DFT results

| Compound | Case | Functional | Remark | La 3d binding energy shift relative to defect-free bulk in the initial-state approximation (single atom 4.4 Å from the defect centre) [eV] |
|---|---|---|---|---|
| A-La2O3 | O–H defect pair (O_i–H_i), charge q = +1, host site O (CN 6, d(O–La) = 2.73 Å) | r²SCAN | such values missed their lab check, which had only other elements | 0.09 |